| Crystal | Space group | System | Theory | Remark | Result |
|---|---|---|---|---|---|
| inverse perovskite InLa3O | - | - | r2SCAN+rVV10 | - | b* (CIELAB color) -2 |
| Ba2IrPd3Sb4 | P-4m2 | - | r²SCAN | - | principal EFG component V_zz at the Ir site 2.24 ×10²¹ V/m²; EFG asymmetry parameter η at the Ir site 0.00 |
| PtIrLa4Se2 | No. 10 | 193Ir Mössbauer spectroscopy | r2SCAN+rVV10 | - | quadrupole splitting ΔE_Q of Ir -1.54 mm/s; principal EFG component V_zz at the Ir site -9.53 ×10²¹ V/m²; EFG asymmetry parameter η at the Ir site 0.56 |
| CoMnYC2 | No. 119 | - | r²SCAN | - | Weiss temperature 72 K |
| ZnIn2S4 homobilayer (parent space group 160) | - | - | r2SCAN+rVV10 | - | normal interface stiffness (K_nn) 47.6 GPa/nm; shear-mode force constant per unit area 14.7 GPa/nm; interlayer gap measured between outermost atom centers 2.934 Å |
| ordered Hf0.75Zr0.25O2 | No. 2 | Nb_Hf center, Wyckoff site 2i, x = 0.22, y = 0.21, z = 0.98 | r2SCAN with HSE06 band edges | further charges may be stable | classical barrier for nonradiative hole capture in charge state 0 2.91 eV |
| Co3FeNb2 | No. 194 | - | r2SCAN + spin-orbit coupling | - | magnetic anisotropy constant K 0.96 MJ/m³; anisotropy energy E_ani 0.12 meV per magnetic atom |
| CuAu(101) deposited on SiO2(111) (α-cristobalite type) | - | - | r2SCAN+rVV10 with HSE06 band edges | - | electron injection barrier 3.20 eV |
| VPuKBr6 | No. 163 | - | r2SCAN+U+rVV10 shifted to the HSE06 gap | - | calculated absorption onset relative to the band gap 0.07 eV; absorption threshold for vertical transitions at α = 10 μm⁻¹ 5.08 eV; absorption coefficient at 589 nm from direct transitions 0.00 per μm; limiting efficiency of a 0.5-micrometre-thick solar cell based on the direct absorption spectrum 5.4 % |
| CoNiTe2 | No. 115 | - | r2SCAN + spin-orbit coupling | - | Co orbital magnetic moment (spin quantization axis along [110]) 0.120 μB |
| UOs2 | Fd-3m | - | r²SCAN | - | principal EFG component V_zz at the Os site -24.3 ×10²¹ V/m²; EFG asymmetry parameter η at the Os site 0.00; absolute value of eQV_zz/h at the osmium nucleus 506 MHz; highest Os NQR frequency 253 MHz |
| β-Ga2O3 | C2/m | Sn on Ga's site next to a vacancy of O | HSE | shallow levels aren't counted | lowest stable charge state q_min 1 e |
| Pt4WV | No. 123 | - | r²SCAN | - | absolute value of eQV_zz/h at the vanadium nucleus 1.26 MHz; highest V NQR frequency 0.271 MHz |
| WS2 | No. 187 | p-type carriers | r2SCAN + spin-orbit coupling | The undoped crystal's own electrons and holes change the coefficient by 10 μV/K or more up to 10¹⁸ per cm³ at 900 K, and the second set's often at heavier doping and lower temperature too. Those values hang on the gap, and on giving electrons and holes the same relaxation time. r2SCAN usually makes a gap too narrow. HSE06 gives these bands a gap of 1.59 eV | maximum PF/τ at 300 K 5.0 ×10¹⁰ W/(m K² s); maximum PF/τ at 600 K 14 ×10¹⁰ W/(m K² s); maximum PF/τ at 900 K 27 ×10¹⁰ W/(m K² s) |
| TiS3 | No. 11 | As_S center, 2e Wyckoff site, (x, y, z) = (0.03, 0.25, 0.82) | DD-RSH-CAM | - | acceptor level (1-/0) above E_v 0.64 eV; acceptor level (1-/0) below E_c 0.53 eV |
| InP0.5625As0.4375/GaSb0.6875P0.3125 interface, (001) orientation, at the in-plane lattice constant of InP | - | - | HSE06 + spin-orbit coupling | - | conduction-band edge of the second layer above that of the first layer 0.631 eV; calculated E_g(second layer) 0.926 eV |
| Cu5Pt | No. 8 | - | r²SCAN | - | principal EFG component V_zz at the Pt site -15.3 ×10²¹ V/m²; EFG asymmetry parameter η at the Pt site 0.28 |
| Pd3Mn | No. 225 | - | r2SCAN + spin-orbit coupling | - | magnetic anisotropy constant K 0.48 MJ/m³; anisotropy energy E_ani 0.18 meV per magnetic atom |
| OsCoCe | No. 74 | - | r²SCAN | - | principal EFG component V_zz at the Os site -23.9 ×10²¹ V/m²; EFG asymmetry parameter η at the Os site 0.40 |
| cubic SnF3(110) on cubic C(110) | - | - | r2SCAN+rVV10 | - | work of separation W_sep 0.64 J/m^2; dipole potential step across the interface 1.06 eV |
| SrGa2O4 | P21/c | - | r²SCAN | - | Fröhlich polaron coupling constant for holes 11.8 |
| BeYKF6 | No. 11 | 300 K | r²SCAN | - | κ_L along b 1.8 W/m-K; lattice thermal conductivity along the c axis 1.1 W/m-K |
| β-Ge3N4 | - | Cr_Ge center, reservoirs: phases into which the host would decompose | r2SCAN with HSE06 band edges | - | defect formation energy at the valence band maximum (q = +2) -0.03 eV; defect formation energy at the valence band maximum (q = +1) 0.19 eV |
| HgCu2GeSe2S2 | No. 5 | - | r²SCAN | - | u_rms(S) along a at 298 K 0.097 Å; root-mean-square displacement of sulfur atoms along b at 298 K 0.101 Å; root-mean-square displacement of sulfur along the c axis at 298 K 0.102 Å |
| Cs2LiMnC6N6 | No. 12 | - | r²SCAN | - | per-atom electron population of the occupied Cs(5p) states 6.0; Cs 5p-band center vs. VBM (occupied states) -8.06 eV; per-atom electron population of the occupied Mn(3d) states 5.5; Mn 3d-band center vs. VBM (occupied states) -3.18 eV; per-atom electron population of the occupied C(2p) states 2.6; C 2p-band center vs. VBM (occupied states) -4.27 eV |
| Ba6Ge2N | P21/c | - | r²SCAN | - | nearest-neighbour bond length d(Ba–N) 2.71 Å; nearest-neighbour bond length d(Ba–Ge) 3.32 Å |
| IrCoFe6 | No. 65 | - | r2SCAN + spin-orbit coupling | - | magnetic anisotropy constant K 0.91 MJ/m³; anisotropy energy E_ani 0.078 meV per magnetic atom; anisotropy field 0.99 T; magnetic hardness parameter κ 0.46; upper limit of the energy product 1038 kJ/m³ |
| Pd8Ni2Mn | No. 12 | - | r²SCAN | - | principal EFG component V_zz at the Mn site -0.72 ×10²¹ V/m²; EFG asymmetry parameter η at the Mn site 0.69; absolute value of eQV_zz/h at the manganese nucleus 5.77 MHz; highest Mn NQR frequency 1.61 MHz; principal EFG component V_zz at the Ni site 2.68 ×10²¹ V/m²; EFG asymmetry parameter η at the Ni site 0.81 |
| CrTi5 | No. 65 | - | r2SCAN + spin-orbit coupling | - | μ_orb of Cr (spins ∥ b) -0.017 μB; m_orb(Cr) for M ∥ a -0.017 μB |
| a-Ti0.8Y0.2O1.9/monolayer WSe2 stack | - | - | r2SCAN with hybrid band edges | a learned potential made the glass; this method failed its lab check | electron injection barrier 0.127 eV |
| Rh3Mn | No. 65 | - | r2SCAN + spin-orbit coupling | - | orbital moment per Mn atom (M ∥ c) 0.028 μB; μ_orb of Mn (spins ∥ b) 0.022 μB |
| K2Hg2HfI6 | C2/m | - | r2SCAN+rVV10 | - | principal EFG component V_zz at the Hg site 3.87 ×10²¹ V/m²; EFG asymmetry parameter η at the Hg site 0.68 |